First-principles data

| formula | space group | case | theory | remark | surface energy [J/m2] | observed |
|---|---|---|---|---|---|---|
| rhombohedral germanium(II) telluride | - | (11-20) face, slab thickness = 12.5 Å | GGA-PBE | doubtful: it includes the strain energy of another functional's geometry | 0.17 | - |
| Cd5S2Se2Te | Imm2 | (100) surface, 8.6 Å film | Stillinger-Weber (force field) | - | 0.76 | - |
| Pt<sub>2</sub>GeSi | Pmn2<sub>1</sub> | (100) face, slab thickness = 7.3 Å | GGA-PBEsol | - | 1.52 | - |
| Zr<sub>2</sub>AlN MAX phase | - | (10-10) face, slab thickness = 14.1 Å | r²SCAN | doubtful: it includes the strain energy of another functional's geometry | 2.34 | - |
| NbReSi<sub>4</sub> | C2/m | (100) face, slab thickness = 7.9 Å | GGA-PBE | - | 1.91 | - |
| Y<sub>2</sub>Ni<sub>2</sub>BiSb | R3m | (11-20) face, slab thickness = 6.8 Å | r²SCAN | doubtful: it includes the strain energy of another functional's geometry | 1.29 | - |
| tetragonal K₄PtNiH₄ (110) surface | P4/mmm, tetragonal | t_film = 11.4 Å | GGA-PBE | doubtful: it includes the strain energy of another functional's geometry | 0.19 | - |
| germanium(II) sulfide | R3m | (11-20) face, slab thickness = 3.8 Å | GGA-PBEsol | doubtful: the cells may differ in a second way, such as a distortion that only some of them made, so their differences needn't come from the stated change | 0.24 | - |
| Ti<sub>2</sub>WSi<sub>6</sub> | C222 | (001) face, slab thickness = 6.5 Å | PET-MAD-S 1.6 (machine-learned potential) | - | 1.87 | - |
| MgPb | C2/m | (100) face, slab thickness = 11.0 Å | DFT-LDA | doubtful: it includes the strain energy of another functional's geometry | 0.49 | - |
| In<sub>2</sub>Al<sub>3</sub>As<sub>5</sub> | I-4m2 | (100) face, slab thickness = 4.1 Å | GGA-PBEsol | - | 0.58 | - |
| Ni<sub>3</sub>Sn<sub>4</sub> | C2/m | (001) face, slab thickness = 5.0 Å | PET-OMat-S (machine-learned potential) | - | 0.79 | - |
| Cu3Ti-type Cu<sub>3</sub>Sn | - | (100) face, slab thickness = 6.4 Å | GGA-PBE | doubtful: it includes the strain energy of another functional's geometry | 1.04 | - |
| zinc-blende GaSb | F-43m | (110) surface, 6.6 Å film | GGA-PBE | - | 0.47 | - |
| CoNiSi2 | Pmn21 | (010) surface, 15.5 Å film | GGA-PBEsol | - | 2.92 | - |
| cobalt distannide | I4/mcm | (101) face, slab thickness = 8.2 Å | GGA-PBEsol | - | 0.93 | - |
| KAlTe<sub>2</sub> | I4/mcm | (101) face, slab thickness = 5.3 Å | GGA-PBEsol | - | 0.14 | - |
| rock-salt titanium(IV) carbide | Fm-3m | (110) face, slab thickness = 9.1 Å | rSCAN | doubtful: it includes the strain energy of another functional's geometry | 3.92 | TiC (Fm-3m): mean surface energy = 1.19 J/m² (polycrystal) |
| cubic aluminium nitride | F-43m | (110) face, slab thickness = 10.9 Å | MEAM (force field) | - | 1.80 | - |
| Ta<sub>2</sub>NbCN<sub>2</sub> | Amm2 | (010) face, slab thickness = 4.6 Å | PET-MAD-S 1.6 (machine-learned potential) | - | 3.22 | - |
| titanium(IV) oxide | P6<sub>2</sub>22 | (10-11) face, slab thickness = 3.9 Å | CHGNet 0.3.0 (machine-learned potential) | - | 0.58 | TiO2 (rutile, P42/mnm): mean surface energy = 2.2 J/m² (surface enthalpy) |
| CoNiGeSi | P2<sub>1</sub> | (001) face, slab thickness = 4.6 Å | GGA-PBEsol | doubtful: it includes the strain energy of another functional's geometry | 1.44 | - |
| In<sub>4</sub>AlPAs<sub>4</sub> | R3m | (11-20) face, slab thickness = 4.3 Å | PET-MAD-S 1.6 (machine-learned potential) | - | 0.53 | - |
| rock-salt zinc monoxide | Fm-3m | (001) face, slab thickness = 10.7 Å | rigid-ion Morse (force field) | - | 1.01 | - |